We ran rev-vdW-DF2 on Al(N(CH3)2)(CH3) adsorbate on Al3Ta(110) with Al termination and found that its shortest Al-Ta distance (adsorbate Al, surface Ta) is 2.72 Å, its nearest-neighbor distance from adsorbate Al to surface Al is 2.81 Å, its shortest N-Al distance (adsorbate N, surface Al) is 2.01 Å, its Al-C bond length of the adsorbed species is 1.98 Å, its Al-N bond length of the adsorbed species is 1.99 Å and its C-N bond length of the adsorbed species is 1.48 Å.